DFT results

ScInAl4N6 (Cm); DFT (LDA); enthalpy of mixing ΔH_mix from the Cm end members InAl₂N₃ and ScAl₂N₃ 0.913 meV atom⁻¹